Calculated properties

rev-vdW-DF2 run on surface reaction CH2C(CH2)NCHCHN_ads → CH2C(CH2)N_ads + CHCHN_ads on NiAl(100), Al termination finished: N-C bond length in the transition state (breaking bond) = 1.98 Å, TS imaginary mode frequency with a frozen slab (absolute value) = 404 1/cm, q_Bader(ads) at the TS = -3.78 e, ΔZPE‡ (forward) = -0.11 eV